Calculated properties

HSE06-D3(BJ)//r2SCAN+rVV10 predicts that the reaction OH* + BuPO3H2 → O2P(OH)Bu* + H2O (BuPO3H2 = butylphosphonic acid) on amorphous HfO2 with 6.7 OH per nm² (1.19 nm² cell) (remark: r2SCAN+rVV10 missed its lab check on barriers; a higher saddle may lie on the way; a lower path may exist; one patch of a glass that a learned potential made) has a barrier height measured from the adsorbed state of 0.15 eV, a transition-state energy referenced to the reactants at infinite separation of -2.18 eV and a largest barrier from a minimum on the path itself of 0.29 eV.